First-principles data

Formula; Symmetry; Case; Theory; Remark; Result
TaCoTe2; P21/c; Se substituting for Te (5-fold site), 1 in 16; optB88-vdW; doubtful: it includes the strain energy of another functional's geometry; energy of substitution -0.47 eV
(101)-oriented AgY4 surface; I4/mmm, No. 139; t_film = 3.5 Å; r²SCAN; -; surface energy γ 1.11 J m-2
CsSnS3; P-1; (110) surface, 10.8 Å film; GGA-PBEsol; -; surface energy γ 0.18 J m-2
N4NbTa2Zr; P-6m2, No. 187; -; r2SCAN+D3(BJ)-ATM; -; electronic density of states near the Fermi level (within about 0.4 eV) 0.241 states/eV per atom
(100)-oriented Bi2CsRbS4 surface; C2, No. 5; t_film = 15.7 Å; PET-MAD-S 1.6 (machine-learned potential); -; surface energy γ 0.21 J m-2
(100)-oriented BaGaLiP2 surface; C2/m, No. 12; t_film = 16.2 Å; GGA-PBEsol; -; E_vac − E_VBM 3.30 eV
AlBInP3; Pmn21, No. 31; Si substituting for In (Si_In), 1 out of 4; AM05; doubtful: it includes the strain energy of another functional's geometry; energy of substitution 0.26 eV
Be12Au; I4/mmm; Ag substituting for Au, 1 in 4; AM05; -; electronic density of states near the Fermi level (within about 0.4 eV) 0.245 states/eV per atom
W3Ag; Immm; (010) surface, 4.4 Å film; optB88-vdW; -; vacuum work function 4.64 eV
Pb4SnTe5; I4/mmm; (001) surface, 16.0 Å film; r²SCAN; -; surface energy γ 0.22 J m-2
PdSe2Sn; R-3m, No. 166; -; PET-OMat-S (machine-learned potential); -; bulk modulus 65 GPa
(11-20)-oriented AlBaIrO6 surface; P312, No. 149; t_film = 10.1 Å; MACE-MPA-0+D3(BJ) (machine-learned potential); -; surface energy γ 0.90 J m-2